{"compound": "the reaction Mo(N(CH3)2)4* → Mo(N(CH3)2)3* + N(CH3)2* on Mo(110) precovered with 4.6 NH per nm²", "system": "1.75 nm² cell", "method": "harmonic transition-state theory on RPBE//rev-vdW-DF2", "remark": "may be too fast, as any rise to the separated fragments isn't counted", "log10 γ (reaction probability per gas-phase collision with the surface, no blocking by the layer, 300 °C)": -16.6}